[r2SCAN+rVV10] In3AsSe2S (No. 8): shear modulus = 16 GPa, Young's modulus of elasticity = 42 GPa
[DFT-r2SCAN] ordered HgSe0.25S0.75 (No. 31): shear modulus = 14 GPa, Young's modulus of elasticity = 39 GPa
[DFT-r2SCAN] Ag5Au4Zn2 intermetallic (No. 10): shear modulus = 28 GPa, Young's modulus of elasticity = 77 GPa
[r2SCAN+rVV10] Hg2Cd2ZnTe5 (mercury cadmium zinc telluride) (No. 5): shear modulus = 15 GPa, Young's modulus of elasticity = 41 GPa
[DFT-r2SCAN] ZrAl4C4 (zirconium aluminum carbide) (No. 164): shear modulus = 138 GPa, Young's modulus of elasticity = 332 GPa
[DFT-r2SCAN] HfSn2 intermetallic (No. 180): shear modulus = 62 GPa, Young's modulus of elasticity = 155 GPa
[DFT-r2SCAN] La2Pd2In intermetallic (No. 127): shear modulus = 27 GPa, Young's modulus of elasticity = 73 GPa
[DFT-r2SCAN] AgZnGaSe3 (silver zinc gallium selenide) (No. 8): shear modulus = 22 GPa, Young's modulus of elasticity = 58 GPa
[DFT-r2SCAN] ordered In0.75Al0.25P (No. 121): shear modulus = 38 GPa, Young's modulus of elasticity = 97 GPa
[DFT-r2SCAN] marcasite FeTe2 (No. 58): shear modulus = 80 GPa, Young's modulus of elasticity = 188 GPa
[DFT-r2SCAN] KPd4F12 (potassium palladium fluoride) (No. 148): shear modulus = 24 GPa, Young's modulus of elasticity = 60 GPa
[DFT-r2SCAN] MnFe2Co intermetallic (No. 139): shear modulus = 85 GPa, Young's modulus of elasticity = 216 GPa
[r2SCAN+U] NaV2O4 (sodium vanadium oxide) (No. 59): shear modulus = 43 GPa, Young's modulus of elasticity = 110 GPa
[r2SCAN+rVV10] CaGe3Se4 (No. 160): shear modulus = 22 GPa, Young's modulus of elasticity = 57 GPa
[r2SCAN+U] ZnV3O8 (zinc vanadium oxide) (No. 45): shear modulus = 46 GPa, Young's modulus of elasticity = 122 GPa
[DFT-r2SCAN] MgIr7 intermetallic (No. 225): shear modulus = 186 GPa, Young's modulus of elasticity = 468 GPa
[r2SCAN+rVV10] HgZn2Te3 (mercury zinc telluride) (No. 9): shear modulus = 21 GPa, Young's modulus of elasticity = 54 GPa
[r2SCAN+U] Mg2VO3 (magnesium vanadium oxide) (No. 12): shear modulus = 124 GPa, Young's modulus of elasticity = 300 GPa
[DFT-PBEsol] TiNiGa intermetallic (No. 189): shear modulus = 62 GPa, Young's modulus of elasticity = 166 GPa
[DFT-r2SCAN] Sr2PbO4 (strontium lead oxide) (No. 55): shear modulus = 50 GPa, Young's modulus of elasticity = 128 GPa
[r2SCAN+U+rVV10] ScCrCl6 (scandium chromium chloride) (No. 163): shear modulus = 11 GPa, Young's modulus of elasticity = 27 GPa
[r2SCAN+rVV10] BaLa3Te4 (barium lanthanum telluride) (No. 166): shear modulus = 24 GPa, Young's modulus of elasticity = 62 GPa
[DFT-r2SCAN] CeGaSbO6 (No. 149): shear modulus = 69 GPa, Young's modulus of elasticity = 183 GPa
[DFT-r2SCAN] Gd3AsO7 (No. 62): shear modulus = 77 GPa, Young's modulus of elasticity = 195 GPa
[r2SCAN+rVV10] Ti3Sn7O20 (titanium tin oxide) (No. 65): shear modulus = 103 GPa, Young's modulus of elasticity = 268 GPa
[r2SCAN+rVV10] In3PTe3 (No. 31): shear modulus = 18 GPa, Young's modulus of elasticity = 46 GPa
[r2SCAN+U] Li2Ni2GaAlO6 (C2): shear modulus = 109 GPa, Young's modulus of elasticity = 270 GPa
[DFT-r2SCAN] BeB2C2 (Pmmn): shear modulus = 163 GPa, Young's modulus of elasticity = 386 GPa
[r2SCAN+rVV10] LiHf3S6 (P-3m1): shear modulus = 31 GPa, Young's modulus of elasticity = 76 GPa
[DFT-r2SCAN] V5Ga2C3 (vanadium gallium carbide) (No. 166): shear modulus = 143 GPa, Young's modulus of elasticity = 348 GPa
[DFT-r2SCAN] ordered Ba0.5Sr0.5O2 (No. 12): shear modulus = 26 GPa, Young's modulus of elasticity = 67 GPa
[DFT-r2SCAN] CaLaFeVO6 (Pc): shear modulus = 80 GPa, Young's modulus of elasticity = 209 GPa